CaRh2Si2 (I4/mmm), electrons | r2SCAN with spin–orbit coupling (remark: The undoped crystal's own electrons and holes change the coefficient by 10 μV/K or more up to 10²¹ per cm³ at 300 K, up to 10²¹ at 600 K and up to 10²¹ at 900 K, and the second set's often at heavier doping and lower temperature too. Those values, of which some even have their sign reversed, hang on the overlap, and on giving electrons and holes the same relaxation time. HSE06 gives these bands no gap) | absolute Seebeck coefficient S(T = 900 K) at doping level N = 1e+18 cm⁻³: 0 μV K⁻¹ | absolute Seebeck coefficient S(T = 900 K) at doping level N = 1e+19 cm⁻³: 0 μV K⁻¹ | absolute Seebeck coefficient S(T = 900 K) at doping level N = 1e+20 cm⁻³: 0 μV K⁻¹ | absolute Seebeck coefficient S(T = 900 K) at doping level N = 1e+21 cm⁻³: 1 μV K⁻¹
GaNH₃F₃ (Aem2), p-type conduction | r2SCAN with spin–orbit coupling (remark: The holes are so heavy that they may hop rather than move in bands, which the calculation assumes) | absolute Seebeck coefficient S(T = 900 K) at doping level N = 1e+18 cm⁻³: 893 μV K⁻¹ | absolute Seebeck coefficient S(T = 900 K) at doping level N = 1e+19 cm⁻³: 695 μV K⁻¹ | absolute Seebeck coefficient S(T = 900 K) at doping level N = 1e+20 cm⁻³: 496 μV K⁻¹ | absolute Seebeck coefficient S(T = 900 K) at doping level N = 1e+21 cm⁻³: 297 μV K⁻¹
calcium tantalum niobium oxide CaTaNbO₆ (P3̄1c), p-type conduction | HSE06 with spin–orbit coupling | absolute Seebeck coefficient S(T = 900 K) at doping level N = 1e+18 cm⁻³: 868 μV K⁻¹ | absolute Seebeck coefficient S(T = 900 K) at doping level N = 1e+19 cm⁻³: 669 μV K⁻¹ | absolute Seebeck coefficient S(T = 900 K) at doping level N = 1e+20 cm⁻³: 471 μV K⁻¹ | absolute Seebeck coefficient S(T = 900 K) at doping level N = 1e+21 cm⁻³: 273 μV K⁻¹
C₁₂H₁₂CdN₁₂ (P1̄), free carriers (electrons) | r2SCAN with spin–orbit coupling | absolute Seebeck coefficient S(T = 900 K) at doping level N = 1e+18 cm⁻³: -759 μV K⁻¹ | absolute Seebeck coefficient S(T = 900 K) at doping level N = 1e+19 cm⁻³: -561 μV K⁻¹ | absolute Seebeck coefficient S(T = 900 K) at doping level N = 1e+20 cm⁻³: -362 μV K⁻¹ | absolute Seebeck coefficient S(T = 900 K) at doping level N = 1e+21 cm⁻³: -163 μV K⁻¹
RuAsTe (P2₁/c), free carriers (electrons) | HSE06 with spin–orbit coupling | absolute Seebeck coefficient S(T = 900 K) at doping level N = 1e+18 cm⁻³: -757 μV K⁻¹ | absolute Seebeck coefficient S(T = 900 K) at doping level N = 1e+19 cm⁻³: -559 μV K⁻¹ | absolute Seebeck coefficient S(T = 900 K) at doping level N = 1e+20 cm⁻³: -363 μV K⁻¹ | absolute Seebeck coefficient S(T = 900 K) at doping level N = 1e+21 cm⁻³: -182 μV K⁻¹
barium yttrium gallium sulfide Ba₂YGaS₅ (P1̄), p-type conduction | HSE06 with spin–orbit coupling | absolute Seebeck coefficient S(T = 900 K) at doping level N = 1e+18 cm⁻³: 683 μV K⁻¹ | absolute Seebeck coefficient S(T = 900 K) at doping level N = 1e+19 cm⁻³: 485 μV K⁻¹ | absolute Seebeck coefficient S(T = 900 K) at doping level N = 1e+20 cm⁻³: 292 μV K⁻¹ | absolute Seebeck coefficient S(T = 900 K) at doping level N = 1e+21 cm⁻³: 125 μV K⁻¹
lithium tin sulfide Li₂SnS₃ (C2/c), p-type conduction | HSE06 with spin–orbit coupling | absolute Seebeck coefficient S(T = 900 K) at doping level N = 1e+18 cm⁻³: 806 μV K⁻¹ | absolute Seebeck coefficient S(T = 900 K) at doping level N = 1e+19 cm⁻³: 607 μV K⁻¹ | absolute Seebeck coefficient S(T = 900 K) at doping level N = 1e+20 cm⁻³: 410 μV K⁻¹ | absolute Seebeck coefficient S(T = 900 K) at doping level N = 1e+21 cm⁻³: 217 μV K⁻¹
TaAg₃Te₂Se₂ (Cmm2), free carriers (electrons) | HSE06 with spin–orbit coupling | absolute Seebeck coefficient S(T = 900 K) at doping level N = 1e+18 cm⁻³: -726 μV K⁻¹ | absolute Seebeck coefficient S(T = 900 K) at doping level N = 1e+19 cm⁻³: -528 μV K⁻¹ | absolute Seebeck coefficient S(T = 900 K) at doping level N = 1e+20 cm⁻³: -331 μV K⁻¹ | absolute Seebeck coefficient S(T = 900 K) at doping level N = 1e+21 cm⁻³: -138 μV K⁻¹
CuPt-ordered InGaP2 (R3m), holes | r2SCAN with spin–orbit coupling | absolute Seebeck coefficient S(T = 900 K) at doping level N = 1e+18 cm⁻³: 652 μV K⁻¹ | absolute Seebeck coefficient S(T = 900 K) at doping level N = 1e+19 cm⁻³: 460 μV K⁻¹ | absolute Seebeck coefficient S(T = 900 K) at doping level N = 1e+20 cm⁻³: 269 μV K⁻¹ | absolute Seebeck coefficient S(T = 900 K) at doping level N = 1e+21 cm⁻³: 116 μV K⁻¹
Cu2CdGeTeSe3 (Cm), electrons | r2SCAN with spin–orbit coupling (remark: The undoped crystal's own electrons and holes change the coefficient by 10 μV/K or more up to 10¹⁸ per cm³ at 600 K and up to 10¹⁹ at 900 K, and the second set's often at heavier doping and lower temperature too. Those values hang on the gap, and on giving electrons and holes the same relaxation time. r2SCAN usually makes a gap too narrow. HSE06 gives these bands a gap of 0.72 eV) | absolute Seebeck coefficient S(T = 900 K) at doping level N = 1e+18 cm⁻³: -100 μV K⁻¹ | absolute Seebeck coefficient S(T = 900 K) at doping level N = 1e+19 cm⁻³: -142 μV K⁻¹ | absolute Seebeck coefficient S(T = 900 K) at doping level N = 1e+20 cm⁻³: -135 μV K⁻¹
ZnPdF6 (R-3), electrons | r2SCAN with spin–orbit coupling | absolute Seebeck coefficient S(T = 900 K) at doping level N = 1e+18 cm⁻³: -862 μV K⁻¹ | absolute Seebeck coefficient S(T = 900 K) at doping level N = 1e+19 cm⁻³: -663 μV K⁻¹ | absolute Seebeck coefficient S(T = 900 K) at doping level N = 1e+20 cm⁻³: -465 μV K⁻¹ | absolute Seebeck coefficient S(T = 900 K) at doping level N = 1e+21 cm⁻³: -267 μV K⁻¹
ordered Ba₀.₅Sr₀.₅TiO₃ (I4mm), p-type conduction | r2SCAN with spin–orbit coupling | absolute Seebeck coefficient S(T = 900 K) at doping level N = 1e+18 cm⁻³: 794 μV K⁻¹ | absolute Seebeck coefficient S(T = 900 K) at doping level N = 1e+19 cm⁻³: 596 μV K⁻¹ | absolute Seebeck coefficient S(T = 900 K) at doping level N = 1e+20 cm⁻³: 399 μV K⁻¹ | absolute Seebeck coefficient S(T = 900 K) at doping level N = 1e+21 cm⁻³: 214 μV K⁻¹
YPSe₂S₂ (P1̄), p-type conduction | r2SCAN with spin–orbit coupling | absolute Seebeck coefficient S(T = 900 K) at doping level N = 1e+18 cm⁻³: 754 μV K⁻¹ | absolute Seebeck coefficient S(T = 900 K) at doping level N = 1e+19 cm⁻³: 556 μV K⁻¹ | absolute Seebeck coefficient S(T = 900 K) at doping level N = 1e+20 cm⁻³: 358 μV K⁻¹ | absolute Seebeck coefficient S(T = 900 K) at doping level N = 1e+21 cm⁻³: 162 μV K⁻¹
SnTiGeO₆ (P3̄1c), p-type conduction | HSE06 with spin–orbit coupling | absolute Seebeck coefficient S(T = 900 K) at doping level N = 1e+18 cm⁻³: 834 μV K⁻¹ | absolute Seebeck coefficient S(T = 900 K) at doping level N = 1e+19 cm⁻³: 636 μV K⁻¹ | absolute Seebeck coefficient S(T = 900 K) at doping level N = 1e+20 cm⁻³: 438 μV K⁻¹ | absolute Seebeck coefficient S(T = 900 K) at doping level N = 1e+21 cm⁻³: 246 μV K⁻¹
SiB3 (Imma), electrons | HSE06 with spin–orbit coupling | absolute Seebeck coefficient S(T = 900 K) at doping level N = 1e+18 cm⁻³: -660 μV K⁻¹ | absolute Seebeck coefficient S(T = 900 K) at doping level N = 1e+19 cm⁻³: -462 μV K⁻¹ | absolute Seebeck coefficient S(T = 900 K) at doping level N = 1e+20 cm⁻³: -267 μV K⁻¹ | absolute Seebeck coefficient S(T = 900 K) at doping level N = 1e+21 cm⁻³: -85 μV K⁻¹
Zr2TeS3 (C2/m), electrons | r2SCAN with spin–orbit coupling (remark: The undoped crystal's own electrons and holes change the coefficient by 10 μV/K or more up to 10¹⁹ per cm³ at 300 K, up to 10²⁰ at 600 K and up to 10²¹ at 900 K, and the second set's often at heavier doping and lower temperature too. Those values, of which some even have their sign reversed, hang on the gap, and on giving electrons and holes the same relaxation time. r2SCAN usually makes a gap too narrow. HSE06 gives these bands a gap of 0.39 eV) | absolute Seebeck coefficient S(T = 900 K) at doping level N = 1e+18 cm⁻³: 59 μV K⁻¹ | absolute Seebeck coefficient S(T = 900 K) at doping level N = 1e+19 cm⁻³: 53 μV K⁻¹ | absolute Seebeck coefficient S(T = 900 K) at doping level N = 1e+20 cm⁻³: -24 μV K⁻¹ | absolute Seebeck coefficient S(T = 900 K) at doping level N = 1e+21 cm⁻³: -150 μV K⁻¹
chalcopyrite Ga₀.₅Al₀.₅P, free carriers (electrons) | r2SCAN with spin–orbit coupling | absolute Seebeck coefficient S(T = 900 K) at doping level N = 1e+18 cm⁻³: -651 μV K⁻¹ | absolute Seebeck coefficient S(T = 900 K) at doping level N = 1e+19 cm⁻³: -453 μV K⁻¹ | absolute Seebeck coefficient S(T = 900 K) at doping level N = 1e+20 cm⁻³: -261 μV K⁻¹ | absolute Seebeck coefficient S(T = 900 K) at doping level N = 1e+21 cm⁻³: -110 μV K⁻¹
strontium calcium zinc antimonide SrCaZnSb₂ (Cmc2₁), p-type conduction | HSE06 with spin–orbit coupling | absolute Seebeck coefficient S(T = 900 K) at doping level N = 1e+18 cm⁻³: 34 μV K⁻¹ | absolute Seebeck coefficient S(T = 900 K) at doping level N = 1e+19 cm⁻³: 274 μV K⁻¹ | absolute Seebeck coefficient S(T = 900 K) at doping level N = 1e+20 cm⁻³: 158 μV K⁻¹
lanthanum orthotellurate (P2₁2₁2₁), free carriers (electrons) | HSE06 with spin–orbit coupling | absolute Seebeck coefficient S(T = 900 K) at doping level N = 1e+18 cm⁻³: -580 μV K⁻¹ | absolute Seebeck coefficient S(T = 900 K) at doping level N = 1e+19 cm⁻³: -382 μV K⁻¹ | absolute Seebeck coefficient S(T = 900 K) at doping level N = 1e+20 cm⁻³: -194 μV K⁻¹ | absolute Seebeck coefficient S(T = 900 K) at doping level N = 1e+21 cm⁻³: -45 μV K⁻¹
AgPtF5 (C2/c), holes | r2SCAN with spin–orbit coupling (remark: The undoped crystal's own electrons and holes change the coefficient by 10 μV/K or more up to 10²⁰ per cm³ at 600 K and up to 10²¹ at 900 K, and the second set's often at heavier doping and lower temperature too. Those values, of which some even have their sign reversed, hang on the gap, and on giving electrons and holes the same relaxation time. r2SCAN usually makes a gap too narrow. HSE06 gives these bands a gap of 1.82 eV; The holes are so heavy that they may hop rather than move in bands, which the calculation assumes) | absolute Seebeck coefficient S(T = 900 K) at doping level N = 1e+18 cm⁻³: -330 μV K⁻¹ | absolute Seebeck coefficient S(T = 900 K) at doping level N = 1e+19 cm⁻³: -325 μV K⁻¹ | absolute Seebeck coefficient S(T = 900 K) at doping level N = 1e+20 cm⁻³: -234 μV K⁻¹ | absolute Seebeck coefficient S(T = 900 K) at doping level N = 1e+21 cm⁻³: 177 μV K⁻¹
K3ScSi2O7 (P63/mmc), holes | r2SCAN with spin–orbit coupling | absolute Seebeck coefficient S(T = 900 K) at doping level N = 1e+18 cm⁻³: 763 μV K⁻¹ | absolute Seebeck coefficient S(T = 900 K) at doping level N = 1e+19 cm⁻³: 565 μV K⁻¹ | absolute Seebeck coefficient S(T = 900 K) at doping level N = 1e+20 cm⁻³: 368 μV K⁻¹ | absolute Seebeck coefficient S(T = 900 K) at doping level N = 1e+21 cm⁻³: 187 μV K⁻¹
barium hafnium oxide Ba₆HfO₈ (Fm3̄m), p-type conduction | r2SCAN with spin–orbit coupling | absolute Seebeck coefficient S(T = 900 K) at doping level N = 1e+18 cm⁻³: 830 μV K⁻¹ | absolute Seebeck coefficient S(T = 900 K) at doping level N = 1e+19 cm⁻³: 632 μV K⁻¹ | absolute Seebeck coefficient S(T = 900 K) at doping level N = 1e+20 cm⁻³: 434 μV K⁻¹ | absolute Seebeck coefficient S(T = 900 K) at doping level N = 1e+21 cm⁻³: 240 μV K⁻¹
thallium trifluoride (Pnma), free carriers (electrons) | r2SCAN with spin–orbit coupling | absolute Seebeck coefficient S(T = 900 K) at doping level N = 1e+18 cm⁻³: -492 μV K⁻¹ | absolute Seebeck coefficient S(T = 900 K) at doping level N = 1e+19 cm⁻³: -297 μV K⁻¹ | absolute Seebeck coefficient S(T = 900 K) at doping level N = 1e+20 cm⁻³: -124 μV K⁻¹
ordered Mg₀.₁₂₅Zn₀.₈₇₅O (P3m1), free carriers (electrons) | HSE06 with spin–orbit coupling | absolute Seebeck coefficient S(T = 900 K) at doping level N = 1e+18 cm⁻³: -470 μV K⁻¹ | absolute Seebeck coefficient S(T = 900 K) at doping level N = 1e+19 cm⁻³: -275 μV K⁻¹ | absolute Seebeck coefficient S(T = 900 K) at doping level N = 1e+20 cm⁻³: -109 μV K⁻¹
wurtzite gallium(III) arsenide, free carriers (electrons) | HSE06 with spin–orbit coupling | absolute Seebeck coefficient S(T = 900 K) at doping level N = 1e+18 cm⁻³: -507 μV K⁻¹ | absolute Seebeck coefficient S(T = 900 K) at doping level N = 1e+19 cm⁻³: -325 μV K⁻¹ | absolute Seebeck coefficient S(T = 900 K) at doping level N = 1e+20 cm⁻³: -201 μV K⁻¹
magnesium scandium tin oxide MgSc₂SnO₆ (R3), free carriers (electrons) | HSE06 with spin–orbit coupling | absolute Seebeck coefficient S(T = 900 K) at doping level N = 1e+18 cm⁻³: -557 μV K⁻¹ | absolute Seebeck coefficient S(T = 900 K) at doping level N = 1e+19 cm⁻³: -360 μV K⁻¹ | absolute Seebeck coefficient S(T = 900 K) at doping level N = 1e+20 cm⁻³: -176 μV K⁻¹
hafnium zirconium nickel antimonide HfZr₂Ni₄Sb₄ (I4̄2m), p-type conduction | r2SCAN with spin–orbit coupling (remark: The undoped crystal's own electrons and holes change the coefficient by 10 μV/K or more up to 10¹⁸ per cm³ at 600 K and up to 10¹⁹ at 900 K, and the second set's often at heavier doping and lower temperature too. Those values, of which some even have their sign reversed, hang on the gap, and on giving electrons and holes the same relaxation time. HSE06 gives these bands a gap of 0.82 eV) | absolute Seebeck coefficient S(T = 900 K) at doping level N = 1e+18 cm⁻³: -90 μV K⁻¹ | absolute Seebeck coefficient S(T = 900 K) at doping level N = 1e+19 cm⁻³: 326 μV K⁻¹ | absolute Seebeck coefficient S(T = 900 K) at doping level N = 1e+20 cm⁻³: 379 μV K⁻¹ | absolute Seebeck coefficient S(T = 900 K) at doping level N = 1e+21 cm⁻³: 192 μV K⁻¹
double perovskite LuBa₂SbO₆, free carriers (electrons) | HSE06 with spin–orbit coupling | absolute Seebeck coefficient S(T = 900 K) at doping level N = 1e+18 cm⁻³: -506 μV K⁻¹ | absolute Seebeck coefficient S(T = 900 K) at doping level N = 1e+19 cm⁻³: -310 μV K⁻¹ | absolute Seebeck coefficient S(T = 900 K) at doping level N = 1e+20 cm⁻³: -135 μV K⁻¹
NbRbB₂O₆ (Pmn2₁), free carriers (electrons) | r2SCAN with spin–orbit coupling | absolute Seebeck coefficient S(T = 900 K) at doping level N = 1e+18 cm⁻³: -714 μV K⁻¹ | absolute Seebeck coefficient S(T = 900 K) at doping level N = 1e+19 cm⁻³: -515 μV K⁻¹ | absolute Seebeck coefficient S(T = 900 K) at doping level N = 1e+20 cm⁻³: -320 μV K⁻¹ | absolute Seebeck coefficient S(T = 900 K) at doping level N = 1e+21 cm⁻³: -139 μV K⁻¹
GaSnF4 (C2/m), electrons | HSE06 with spin–orbit coupling | absolute Seebeck coefficient S(T = 900 K) at doping level N = 1e+18 cm⁻³: -718 μV K⁻¹ | absolute Seebeck coefficient S(T = 900 K) at doping level N = 1e+19 cm⁻³: -520 μV K⁻¹ | absolute Seebeck coefficient S(T = 900 K) at doping level N = 1e+20 cm⁻³: -325 μV K⁻¹ | absolute Seebeck coefficient S(T = 900 K) at doping level N = 1e+21 cm⁻³: -145 μV K⁻¹
Be₄TeO₇ (F4̄3m), free carriers (electrons) | r2SCAN with spin–orbit coupling | absolute Seebeck coefficient S(T = 900 K) at doping level N = 1e+18 cm⁻³: -500 μV K⁻¹ | absolute Seebeck coefficient S(T = 900 K) at doping level N = 1e+19 cm⁻³: -304 μV K⁻¹ | absolute Seebeck coefficient S(T = 900 K) at doping level N = 1e+20 cm⁻³: -130 μV K⁻¹
K₃Ta₃O₁₂B₂ (P6̄2m), free carriers (electrons) | r2SCAN with spin–orbit coupling | absolute Seebeck coefficient S(T = 900 K) at doping level N = 1e+18 cm⁻³: -628 μV K⁻¹ | absolute Seebeck coefficient S(T = 900 K) at doping level N = 1e+19 cm⁻³: -431 μV K⁻¹ | absolute Seebeck coefficient S(T = 900 K) at doping level N = 1e+20 cm⁻³: -246 μV K⁻¹ | absolute Seebeck coefficient S(T = 900 K) at doping level N = 1e+21 cm⁻³: -108 μV K⁻¹